{"formula": "Hf3Zr2C2N3", "sg": "Cm, #8", "case": "Cl at the C position (Cl_C) (next to 3 Hf and 3 Zr), 1 in every 6 substituted", "xc": "BEEF-vdW", "remark": "doubtful: it includes the strain energy of another functional's geometry", "substitution energy E_sub [eV]": 1.93}
{"formula": "CaPtP (001)", "sg": "P213, #198", "case": "9.3 Å thick film", "xc": "r²SCAN", "avg. NN distance rNN [Å]": 2.480, "distance between the top and bottom atomic planes of the slab [Å]": 8.672, "smallest interatomic separation [Å]": 2.240}
{"formula": "Sn2GeSi3C2", "sg": "Pm, #6", "xc": "r²SCAN", "formation energy from the elements [eV atom⁻¹]": 0.60}
{"formula": "Mg3V2O8", "sg": "Cmce", "case": "Na substituting for Mg (site 2 of 2), 1 in 6", "xc": "LDA", "total magnetization of the cell [μB]": 1, "maximum site-projected spin moment [μB]": 0.230}
{"formula": "U3Bi4", "sg": "I-43d, #220", "xc": "HSE06", "electronic density of states near the Fermi level (within about 0.4 eV) [states/eV per atom]": 0.608, "electron spin polarization in an energy window around EF [%]": 26.75, "maximum site-projected spin moment [μB]": 2.468, "observed": "ordered moment 2.31 μB (Th3P4 type, for U, U5-6 sites, net moment along [001])"}
{"formula": "HfPdZn4", "sg": "P6/mmm", "xc": "HSE06", "electronic density of states near the Fermi level (within about 0.4 eV) [states/eV per atom]": 0.256}
{"formula": "Ti2AlC MAX phase", "sg": "P63/mmc, #194", "case": "Ru at the Al position (Ru_Al), 1 in every 8 substituted", "xc": "LDA", "electronic density of states near the Fermi level (within about 0.4 eV) [states/eV per atom]": 0.564}
{"formula": "Ca3Au2Zn2Sb4", "sg": "P-3m1", "case": "Ba substituting for Ca (12-fold site), 1 in 9", "xc": "HSE06", "electronic density of states near the Fermi level (within about 0.4 eV) [states/eV per atom]": 0.094}
{"formula": "VMo7", "sg": "R-3m, #166", "case": "Hf at the vanadium position (Hf_V), 1 in every 4 substituted", "xc": "PBEsol", "electronic density of states near the Fermi level (within about 0.4 eV) [states/eV per atom]": 0.549}
{"formula": "Ta5Nb4Pt", "case": "(110)-oriented film, approximately 9 Å thick, {110} in cubic notation, with zirconium replacing the outermost niobium", "xc": "PBEsol", "avg. NN distance rNN [Å]": 2.742, "vertical distance between the top and bottom atoms [Å]": 7.426, "substituent–host NN distance in the slab [Å]": 2.824}
{"formula": "Sc8As4S3", "sg": "C2/m", "case": "Zr substituting for Sc (next to 2 As and 3 S), 1 in 16", "xc": "r²SCAN", "lattice constant a [Å]": 10.64, "b [Å]": 10.65, "c [Å]": 7.507, "average distance from the dopant site to its 5 nearest neighbors [Å]": 2.672, "per-atom volume change ΔV/V0 [%]": -0.143}
{"formula": "2H-GaAs", "case": "Ta at the Ga position (Ta_Ga), 1 in every 24 substituted", "xc": "HSE06", "lattice constant a [Å]": 4.017, "c [Å]": 6.614, "average distance from the dopant site to its 4 nearest neighbors [Å]": 2.533, "per-atom volume change ΔV/V0 [%]": 0.787}
{"formula": "Ca2NCl", "sg": "P63/mmc", "case": "neutral Cl vacancy, 32-atom cell", "xc": "MS1", "total magnetization of the cell [μB]": 1, "maximum site-projected spin moment [μB]": 0.016}
{"formula": "Cs2SrCdCl6", "sg": "Fm-3m", "case": "neutral Cd-on-Sr antisite, 40-atom cell", "xc": "HSE06", "calculated largest Eg near the Fermi energy [eV]": 4.619, "calculated energy of the lowest unoccupied state relative to the highest occupied state [eV]": 4.619}
{"formula": "SrAuAg2 (11-20)", "sg": "R3m, #160", "case": "7.0 Å thick film", "xc": "PBEsol", "remark": "doubtful", "work function Φ [eV]": 3.84}
{"formula": "NbO-type MoN", "case": "C at the N position (C_N), 1 in every 12 substituted", "xc": "HSE06", "substitution energy E_sub [eV]": 2.32}
{"formula": "Al4N2PAs", "sg": "R3m, #160", "xc": "r²SCAN", "lattice constant a [Å]": 3.487, "c [Å]": 35.21}
{"formula": "TiPdZn2", "sg": "F-43m, #216", "case": "Ag at the Pd position (Ag_Pd), 1 in every 8 substituted", "xc": "LDA", "electronic density of states near the Fermi level (within about 0.4 eV) [states/eV per atom]": 0.448}
{"formula": "Hf2Ni2Ga", "case": "(101)-oriented film, thickness ≈ 12 Å, indices referred to the ordered cell, Co substituted for the outermost Ni", "xc": "PBEsol", "avg. NN distance rNN [Å]": 2.497, "vertical distance between the top and bottom atoms [Å]": 10.97, "substituent–host NN distance in the slab [Å]": 2.404}
{"formula": "Ta2VO6", "sg": "P42/mnm, #136", "case": "Ti at the Ta position (Ti_Ta), 1 in every 8 substituted", "xc": "OFR2", "remark": "not the ground state; doubtful: it includes the strain energy of another functional's geometry", "substitution energy E_sub [eV]": -1.45}
{"formula": "ScMoCr4", "sg": "F-43m, #216", "xc": "LDA", "electronic density of states near the Fermi level (within about 0.4 eV) [states/eV per atom]": 0.788}
{"formula": "Na2MoWIn4F12", "sg": "I4/mmm, #139", "xc": "N12", "remark": "doubtful: a missing or small moment may come from starting with too little spin, or none", "electronic density of states near the Fermi level (within about 0.4 eV) [states/eV per atom]": 0.693, "maximum site-projected spin moment [μB]": 0.001}
{"formula": "ScInS3", "sg": "P21/m, #11", "case": "two-dimensional crystal, 1L nanosheet", "xc": "vdW-DF2", "VBM depth below vacuum [eV]": 6.75}
{"formula": "NiAgZn4", "case": "(100)-oriented film, approximately 13 Å in thickness, {001}-oriented in the parent tetragonal frame, copper in place of the outermost zinc", "xc": "HSE06", "work function Φ [eV]": 4.37}